Task: estimate the r2SCAN meta-GGA result for Sr2MgAl3 [R-3m].
Answer: interband ε2 (3 eV) 8.9 and interband ε2 (5 eV) 4.0

Q: What does r2SCAN meta-GGA give for CaIrAs [P213]?
A: The interband ε2 (3 eV) is 12 and the interband ε2 (5 eV) is 4.8.

Q: What does r2SCAN meta-GGA give for Y3MgSc3S8 [R-3m]?
A: The interband ε2 (0.5 eV) is 6.6, the interband ε2 (0.75 eV) is 2.1, the interband ε2 (1 eV) is 1.4, the interband ε2 (1.25 eV) is 2.8, the interband ε2 (1.5 eV) is 3.7 and the interband ε2 (2 eV) is 1.5.

Q: What does r2SCAN meta-GGA give for La3Ni4Al7 [C2/m]?
A: The interband ε2 (0.5 eV) is 75, the interband ε2 (0.75 eV) is 54, the interband ε2 (1 eV) is 52, the interband ε2 (1.25 eV) is 44, the interband ε2 (1.5 eV) is 32 and the interband ε2 (2 eV) is 19.

Q: What does r2SCAN meta-GGA give for Sc3Rh7As4 [C2/m]?
A: The interband ε2 (0.5 eV) is 48, the interband ε2 (0.75 eV) is 33, the interband ε2 (1 eV) is 32, the interband ε2 (1.25 eV) is 25, the interband ε2 (1.5 eV) is 24 and the interband ε2 (2 eV) is 24.

Q: What does r2SCAN meta-GGA give for TiNb2AuN [P4/mmm]?
A: The interband ε2 (3 eV) is 14 and the interband ε2 (5 eV) is 7.0.

Q: What does r2SCAN meta-GGA give for HfTaCAs [P-6m2]?
A: The interband ε2 (0.5 eV) is 54, the interband ε2 (0.75 eV) is 42, the interband ε2 (1 eV) is 41, the interband ε2 (1.25 eV) is 36, the interband ε2 (1.5 eV) is 30 and the interband ε2 (2 eV) is 20.

Q: What does r2SCAN meta-GGA give for La2RuIr3 [P63/mmc]?
A: The interband ε2 (0.5 eV) is 34, the interband ε2 (0.75 eV) is 60, the interband ε2 (1 eV) is 67, the interband ε2 (1.25 eV) is 51, the interband ε2 (1.5 eV) is 40 and the interband ε2 (2 eV) is 31.

Q: What does r2SCAN meta-GGA give for monoclinic Co3Se4?
A: The interband ε2 (3 eV) is 11 and the interband ε2 (5 eV) is 6.8.

Task: estimate the r2SCAN meta-GGA result for MgTi2Pt2CuZn2 [P-4m2].
Answer: interband ε2 (3 eV) 11 and interband ε2 (5 eV) 12

Q: What does r2SCAN meta-GGA give for TiTa2W3 [P4/mmm]?
A: The interband ε2 (3 eV) is 17 and the interband ε2 (5 eV) is 20.

Task: estimate the r2SCAN meta-GGA result for TaPd5Au2 [I4/mmm].
Answer: interband ε2 (3 eV) 19 and interband ε2 (5 eV) 6.2

Q: What does r2SCAN meta-GGA give for Ba3Au4Ga2 [C2/m]?
A: The interband ε2 (0.5 eV) is 79, the interband ε2 (0.75 eV) is 47, the interband ε2 (1 eV) is 26, the interband ε2 (1.25 eV) is 21, the interband ε2 (1.5 eV) is 16 and the interband ε2 (2 eV) is 10.

Q: What does r2SCAN meta-GGA give for LaSc5In6 [Immm]?
A: The interband ε2 (3 eV) is 12 and the interband ε2 (5 eV) is 9.8.

Q: What does r2SCAN meta-GGA give for Mg2AgAu9 [P4/mmm]?
A: The interband ε2 (0.5 eV) is 78, the interband ε2 (0.75 eV) is 31, the interband ε2 (1 eV) is 13, the interband ε2 (1.25 eV) is 7.6, the interband ε2 (1.5 eV) is 5.0 and the interband ε2 (2 eV) is 3.9.

Q: What does r2SCAN meta-GGA give for BaCaPd2Zn2 [P-3m1]?
A: The interband ε2 (3 eV) is 7.4 and the interband ε2 (5 eV) is 3.3.

Q: What does r2SCAN meta-GGA give for ZrNiZn2 [Cmcm]?
A: The interband ε2 (3 eV) is 13 and the interband ε2 (5 eV) is 7.3.

Task: estimate the r2SCAN meta-GGA result for Hf2ZrInN [P4/mmm].
Answer: interband ε2 (3 eV) 20 and interband ε2 (5 eV) 8.3

Q: What does r2SCAN meta-GGA give for LaRh [Cmcm]?
A: The interband ε2 (3 eV) is 17 and the interband ε2 (5 eV) is 8.5.

Task: estimate the r2SCAN+rVV10 result for BaAgZnSb2 [I-4m2].
Answer: interband ε2 (3 eV) 19 and interband ε2 (5 eV) 7.2

Q: What does r2SCAN meta-GGA give for Mg2MoRu [P4mm]?
A: The interband ε2 (3 eV) is 24 and the interband ε2 (5 eV) is 10.

Q: What does r2SCAN meta-GGA give for Ba2AuAl6Si4 [R-3m]?
A: The interband ε2 (3 eV) is 15 and the interband ε2 (5 eV) is 8.2.

Task: estimate the r2SCAN meta-GGA result for Zr4CoPd [P4/mcc].
Answer: interband ε2 (0.5 eV) 116, interband ε2 (0.75 eV) 73, interband ε2 (1 eV) 48, interband ε2 (1.25 eV) 45, interband ε2 (1.5 eV) 34 and interband ε2 (2 eV) 21

Task: estimate the r2SCAN meta-GGA result for MoPd3Pt4 [I4/mmm].
Answer: interband ε2 (0.5 eV) 145, interband ε2 (0.75 eV) 105, interband ε2 (1 eV) 80, interband ε2 (1.25 eV) 68, interband ε2 (1.5 eV) 52 and interband ε2 (2 eV) 26